{"compound": "free pair of neutral niobium and cesium atoms", "system": "lowest-energy state found, μ > 0 for Cs(δ+) polarity", "method": "scalar-relativistic r²SCAN", "electric dipole moment μ(r = 0.35 Å) [D]": -3.95, "electric dipole moment μ(r = 0.4 Å) [D]": -4.63, "electric dipole moment μ(r = 0.45 Å) [D]": -3.39, "electric dipole moment μ(r = 0.5 Å) [D]": -2.77, "electric dipole moment μ(r = 0.6 Å) [D]": -2.36, "electric dipole moment μ(r = 0.7 Å) [D]": -0.36}
{"compound": "gaseous SnH3F", "system": "name: fluorotrihydridotin", "method": "ωB97M-V without VV10//ωB97X-D3(BJ)", "μ [D]": 2.79}
{"compound": "gaseous MoO(SiH2ClO)Br2Cl", "method": "ωB97X-D3(BJ)", "dipole moment μ [D]": 2.91}
{"compound": "gaseous GaH2Et", "system": "name: ethyldihydridogallium", "method": "ωB97M-V without VV10//ωB97X-D3(BJ)", "μ [D]": 0.75}
{"compound": "gaseous FeI2(CO)3", "system": "name: tricarbonyldiiodoiron", "method": "ωB97M-V without VV10//ωB97X-D3(BJ)", "remark": "a ground state's spin is unsure", "μ [D]": 2.43}
{"compound": "gaseous BH2OC(CH3)(CHC(CH3)(O))", "method": "ωB97X-D3(BJ)", "dipole moment μ [D]": 5.10}
{"compound": "gaseous AsMe2(OSiMe3)", "method": "PBE0-D3(BJ)", "dipole moment [D]": 0.68, "HOMO level [eV]": -6.67, "calculated HOMO–LUMO gap [eV]": 6.47, "ZPE [kJ/mol]": 496.1, "standard molar entropy at 298 K [J/(mol K)]": 502, "harmonic IR peak position of the most intense band [cm-1]": 953}
{"compound": "gaseous RuO4", "method": "PBE0-D3(BJ)", "dipole moment [D]": 0.00, "HOMO level [eV]": -10.47, "calculated HOMO–LUMO gap [eV]": 5.45, "ZPE [kJ/mol]": 35.1, "standard molar entropy at 298 K [J/(mol K)]": 285, "harmonic IR peak position of the most intense band [cm-1]": 1017}
{"compound": "gaseous IrH(MeCp)(OH)", "method": "ωB97X-D3(BJ)", "dipole moment μ [D]": 3.42}
{"compound": "an isolated pair of neutral Mg and Re atoms", "system": "lowest electronic state found, positive if the Re end is positive", "method": "scalar-relativistic r²SCAN", "electric dipole moment μ(r = 0.25 Å) [D]": 2.00, "electric dipole moment μ(r = 0.3 Å) [D]": 0.84, "electric dipole moment μ(r = 0.35 Å) [D]": 0.56, "electric dipole moment μ(r = 0.4 Å) [D]": -0.19, "electric dipole moment μ(r = 0.45 Å) [D]": 2.77, "electric dipole moment μ(r = 0.5 Å) [D]": -0.04}
{"compound": "free pair of neutral magnesium and tungsten atoms", "system": "lowest-energy state found, μ > 0 for W(δ+) polarity", "method": "scalar-relativistic r²SCAN", "electric dipole moment μ(r = 1.2 Å) [D]": -0.14, "electric dipole moment μ(r = 1.3 Å) [D]": -0.08, "electric dipole moment μ(r = 1.4 Å) [D]": -0.03, "electric dipole moment μ(r = 1.5 Å) [D]": -0.07, "electric dipole moment μ(r = 1.6 Å) [D]": -0.21, "electric dipole moment μ(r = 1.8 Å) [D]": 0.23}
{"compound": "gaseous RuCpCl(CO)2", "method": "PBE0-D3(BJ)", "dipole moment [D]": 5.83, "HOMO level [eV]": -6.59, "calculated HOMO–LUMO gap [eV]": 4.96, "ZPE [kJ/mol]": 272.4, "standard molar entropy at 298 K [J/(mol K)]": 432, "harmonic IR peak position of the most intense band [cm-1]": 2108}
{"compound": "gaseous Zr(C8H14NO2)2(OtBu)2 (C8H14NO2 has SMILES CC1(C)COC(C(C)(C)[O-])=N1)", "system": "from the crystal with space group P21/c, 4 formula units per primitive cell, an ordered model of a disordered crystal", "method": "rev-vdW-DF2", "dipole moment μ [D]": 4.44, "average Zr-O bond distance [angstrom]": 2.023, "average Zr-N bond distance [angstrom]": 2.422}
{"compound": "an isolated pair of neutral Al and Se atoms", "system": "lowest electronic state found, positive if the Se end is positive", "method": "scalar-relativistic r²SCAN", "electric dipole moment μ(r = 0.5 Å) [D]": 2.53, "electric dipole moment μ(r = 0.7 Å) [D]": 1.39, "electric dipole moment μ(r = 0.8 Å) [D]": 1.25, "electric dipole moment μ(r = 0.9 Å) [D]": 0.99, "electric dipole moment μ(r = 1 Å) [D]": 0.71, "electric dipole moment μ(r = 1.1 Å) [D]": 0.34}
{"compound": "gaseous TaF5(NHMe2)", "method": "PBE0-D3(BJ)", "dipole moment [D]": 5.21, "HOMO level [eV]": -9.53, "calculated HOMO–LUMO gap [eV]": 7.99, "ZPE [kJ/mol]": 282.8, "standard molar entropy at 298 K [J/(mol K)]": 456, "harmonic IR peak position of the most intense band [cm-1]": 636}
{"compound": "free pair of neutral vanadium and ruthenium atoms", "system": "lowest-energy state found, μ > 0 for Ru(δ+) polarity", "method": "scalar-relativistic r²SCAN", "electric dipole moment μ(r = 1.2 Å) [D]": -1.61, "electric dipole moment μ(r = 1.3 Å) [D]": -1.40, "electric dipole moment μ(r = 1.4 Å) [D]": -1.20, "electric dipole moment μ(r = 1.5 Å) [D]": -1.03, "electric dipole moment μ(r = 1.6 Å) [D]": -0.92, "electric dipole moment μ(r = 1.8 Å) [D]": -1.02}
{"compound": "free pair of neutral rhodium and tellurium atoms", "system": "lowest-energy state found, μ > 0 for Te(δ+) polarity", "method": "scalar-relativistic r²SCAN", "electric dipole moment μ(r = 1.4 Å) [D]": 0.28, "electric dipole moment μ(r = 1.5 Å) [D]": -0.02, "electric dipole moment μ(r = 1.6 Å) [D]": -0.28, "electric dipole moment μ(r = 1.8 Å) [D]": -0.61, "electric dipole moment μ(r = 2 Å) [D]": -1.76, "electric dipole moment μ(r = 2.2 Å) [D]": -2.14}
{"compound": "gaseous GeMe3(OiPr)", "method": "PBE0-D3(BJ)", "dipole moment [D]": 1.49, "HOMO level [eV]": -7.13, "calculated HOMO–LUMO gap [eV]": 6.83, "ZPE [kJ/mol]": 545.8, "standard molar entropy at 298 K [J/(mol K)]": 474, "harmonic IR peak position of the most intense band [cm-1]": 836}
{"compound": "gaseous Zr(MeCp)(NMe2)3", "method": "PBE0-D3(BJ)", "dipole moment [D]": 0.36, "HOMO level [eV]": -5.49, "calculated HOMO–LUMO gap [eV]": 5.21, "ZPE [kJ/mol]": 934.0, "standard molar entropy at 298 K [J/(mol K)]": 638, "harmonic IR peak position of the most intense band [cm-1]": 986}
{"compound": "free pair of neutral arsenic and barium atoms", "system": "lowest-energy state found, μ > 0 for Ba(δ+) polarity", "method": "scalar-relativistic r²SCAN", "electric dipole moment μ(r = 0.3 Å) [D]": -0.27, "electric dipole moment μ(r = 0.35 Å) [D]": -1.02, "electric dipole moment μ(r = 0.4 Å) [D]": -0.48, "electric dipole moment μ(r = 0.45 Å) [D]": -1.57, "electric dipole moment μ(r = 0.5 Å) [D]": 0.68, "electric dipole moment μ(r = 0.6 Å) [D]": 1.30}
{"compound": "gaseous Al(SiCl3)F2", "method": "ωB97X-D3(BJ)", "dipole moment μ [D]": 0.38}
{"compound": "free pair of neutral silicon and cobalt atoms", "system": "lowest-energy state found, μ > 0 for Co(δ+) polarity", "method": "scalar-relativistic r²SCAN", "electric dipole moment μ(r = 0.5 Å) [D]": 1.01, "electric dipole moment μ(r = 0.6 Å) [D]": 1.34, "electric dipole moment μ(r = 0.7 Å) [D]": 3.10, "electric dipole moment μ(r = 0.8 Å) [D]": 3.41, "electric dipole moment μ(r = 0.9 Å) [D]": 4.06, "electric dipole moment μ(r = 1 Å) [D]": 2.85}
{"compound": "gaseous Ir(Me-amd)(CO)2", "system": "Me-amd: N,N'-dimethylacetamidinate", "method": "ωB97X-D3(BJ)", "dipole moment μ [D]": 4.90}
{"compound": "gaseous CH2FCH2", "system": "name: 2-fluoroethyl radical", "method": "ωB97M-V without VV10//ωB97X-D3(BJ)", "μ [D]": 1.92}